Calculated properties

- BiSb2Te3 in #164, I(Te) (next to 3 Sb), sublattice concentration 1/18: r2SCAN+D3(BJ) lattice constant a 4.374 Å, lattice constant c 24.17 Å, mean distance from the doped site to its 3 nearest neighbours 3.245 Å, change in volume per atom 1.271 %
- MgPd9Cu2 in #123, Ag(Cu), sublattice concentration 1/8: r²SCAN lattice constant a 3.878 Å, lattice constant c 11.63 Å, mean distance from the doped site to its 12 nearest neighbours 2.774 Å, change in volume per atom 0.769 %
- Y2AgAl8 in Cmmm, Sn substituting for Al (site 2 of 3), 1 in 24: r²SCAN lattice constant a 6.150 Å, lattice constant b 6.155 Å, lattice constant c 11.21 Å, mean distance from the doped site to its 12 nearest neighbours 3.114 Å, change in volume per atom 1.540 %
- InGa2As2Sb in #119: r²SCAN lattice constant a 4.212 Å, lattice constant c 17.99 Å